First-principles data

| crystal | theory | remark | ΔrH(298 K) [eV] |
|---|---|---|---|
| reaction MoI4(g) + 4/3 Si3H8(g) → MoSi2(s) + 2 SiI2(g) + 16/3 H2(g) | ωB97M(2) with measured sublimation enthalpies and rev-vdW-DF2's formation energy of the solid | the same calculation in ωB97M-V missed its lab check | -1.57 |